Q: What does ωB97M-V/C-PCM//B3LYP-D4 with no outer waters and a literature proton hydration energy give for the aqueous equilibrium [TaO(OH)3(H2O)2] + HSO4⁻ + H⁺ ⇌ [Ta(SO4)(OH)3(H2O)2] + H2O (ligand, in any protonation state: sulfate) (remark: not checked against measurements, and ωB97M-V/SMD's mean absolute error on binding constants is 8.1 log units)?
A: The decimal logarithm of the equilibrium constant K at 25 °C is 7.1.

Task: estimate the rev-vdW-DF2//r2SCAN+rVV10 result for the reaction Mg* + 2 F* + SiCl4(g) → Mg vacancy + MgFCl(g) + SiFCl3(g) at a top Mg atom (originally bonded to 5 F) on (110)-oriented MgF₂ surface (1.58 nm² supercell) (remark: r2SCAN+rVV10 missed its lab check on which materials etch).
Answer: ΔE_rxn per atom removed (overall reaction) 4.80 eV

Task: estimate the PBEsol + Boltzmann transport with a constant relaxation time result for Tl-1212 TlSr₂CaCu₂O₇ (geometry optimized at the r²SCAN level) (remark: the same calculation in r2SCAN missed its lab check on Hall coefficients for a constant mean free path; a component's sign depends on the scattering that is assumed; so anisotropic that a polycrystal's value can lie far from the mean).
Answer: initial slope dρ_H/dB of the ordinary Hall resistivity for B ∥ a at 295 K (negative if electron-like) -17.1 ×10⁻¹⁰ m³/C, initial slope dρ_H/dB of the ordinary Hall resistivity at 295 K for B ∥ c (negative if electron-like) 2.93 ×10⁻¹⁰ m³/C and ordinary RH at 295 K (low-field limit, directional average, negative if electron-like) -10.4 ×10⁻¹⁰ m³/C

Task: estimate the r2SCAN result for a Ga atom (bonded to 4 O; 3.82 Å from the defect) at an O vacancy holding one H (charge +1; as H on metal; the missing O was bonded to 3 In and 1 Ga; nearest metals In at 2.1 Å, In at 2.2 Å, Ga at 2.3 Å, In at 2.3 Å and Ga at 3.3 Å) in InGaZnO₄ in the amorphous state (remark: not checked against measurements; a learned potential made the glass; without the cell's charged background, about 0.2 eV higher per unit of positive charge; with the core hole its sign may differ).
Answer: Ga 1s binding energy shift in the initial-state approximation, relative to the Ga mean in the pristine film -0.09 eV and initial-state Ga 1s core-level binding energy shift relative to the same atom in the defect-free structure 0.00 eV

Q: What does HSE06 on r2SCAN geometries give for an H atom (of a hydroxyl; nearest O at 0.994 and 1.68 Å; its O has In at 2.18 Å (which has 6 O), In at 2.23 Å (6 O), In at 2.30 Å (5 O)) at interstitial H (charge -1; as a hydroxyl; nearest metals In at 2.7 Å, In at 2.7 Å, In at 2.7 Å, In at 2.8 Å and In at 2.9 Å) in indium gallium oxide (amorphous, 3 In per 1 Ga) (remark: such values missed their lab check, which had only other elements; a learned potential made the glass; it may ionize in a larger cell; metals trap two of the electrons, and in HSE06 such forms are almost never as stable as charge +1)?
A: The electric quadrupole coupling constant C_Q of the ²H nucleus is 0.205 MHz and the quadrupolar asymmetry is 0.04.

Q: What does optB88-vdW on rev-vdW-DF2 geometries give for an ordered monolayer of the thiol C18H38S (R-SH → RS* + H*, R = octadecyl, H* on a surface anion) on bare m-HfO₂(001) surface (3.79 molecules per square nanometre, with 1 in the computational cell) (remark: this kind of calculation missed its lab check; such changes were mostly too negative)?
A: The work function shift ΔΦ on coating (vacuum-level step, excluding band bending) is -1.21 eV.

Task: estimate the rev-vdW-DF2 on r2SCAN+rVV10 geometries result for one NH3 molecule in borophosphosilicate glass (BPSG) with 3 B and 2 P atoms per 14 Si atoms (Si₂₈B₆P₄O₇₅ cell) (remark: not checked against measurements; the glass is a bond-switching model; in some cells a lower path may be missing, or a structure isn't fully relaxed, or the barrier is only a lower bound for its path).
Answer: median migration energy Em of 5 model cells (deepest site to the peak of the lowest-barrier path across the glass) 1.57 eV

Q: What does r2SCAN give for Ge on Al's site in zinc-blende AlAs (space group F-43m) (charge +1)?
A: The mean QTAIM charge q(As) of 4 atoms 2.5 Å from the centre of the defect is -1.51 e and the mean QTAIM charge q(Al) of 11 atoms 4.0 Å from the centre of the defect is 2.01 e.

Q: What does rev-vdW-DF2 give for an ordered monolayer of the phosphonic acid C10H6F17O3P (R-PO(OH)2 → RPO3H* + ½ H2, R = 1H,1H,2H,2H-perfluorodecyl) on bare Ag(111) (2.78 molecules per nm², 1 per cell) (remark: this kind of calculation missed its lab check)?
A: The SAM thickness (uncoated surface's top atom to molecules' top atom, H atoms excluded) is 13.0 Å.

Task: estimate the ωB97M-V//ωB97X-D3(BJ) result for the gas-phase dissociative ionization e⁻ + Ru(dmbd)(CO)3 → Ru(dmbd)(CO)2 + CO⁺ + 2 e⁻ (dmbd: 2,3-dimethylbutadiene) (remark: not checked against measurements).
Answer: thermodynamic threshold energy at 0 K 15.87 eV

Q: What does r2SCAN+rVV10 give for N2 adsorbed on hydroxylated anatase TiO2(001), with 4.7 terminal OH per nm² (coverage 0.78 per nm², intact) (remark: the real surface's reconstruction is left out)?
A: The shortest hydrogen bond donated by surface O-H groups, H···N distance is 2.21 Å and the largest change in nitrogen-nitrogen bond length on adsorption is 0.000 Å.

Task: estimate the CCSD(T)//ωB97X-D3(BJ) result for dissociative electron capture by gaseous MoH₂Cl₄ to give MoH₂Cl₃⁻ and atomic chlorine (remark: not checked against measurements; a large triples correction; the neutral has a lower form).
Answer: thermodynamic threshold energy at 0 K -0.71 eV